{"formula": "AlSiTe", "sg": "R-3m", "case": "temperature: 300, carriers: electrons, doping: 19", "xc": "strained cells' stresses (r2SCAN+D4)", "longitudinal modulus, as AMSET was given it [GPa]": 59}
{"formula": "β-GaSe", "sg": "P63/mmc", "case": "temperature: 300, carriers: holes, doping: 19", "xc": "strained cells' stresses (r2SCAN+rVV10)", "longitudinal modulus, as AMSET was given it [GPa]": 58}
{"formula": "orthorhombic Ba2TaAs3", "sg": "Pnma, no. 62", "case": "temperature: 300, carriers: electrons, doping: 19", "xc": "strained cells' stresses (r2SCAN+rVV10)", "longitudinal modulus, as AMSET was given it [GPa]": 73}
{"formula": "tetragonal In8Ga3AlAs12", "sg": "I-4, no. 82", "case": "temperature: 300, bands: hse06, carriers: electrons, doping: 19", "xc": "strained cells' stresses (r2SCAN)", "longitudinal modulus, as AMSET was given it [GPa]": 107}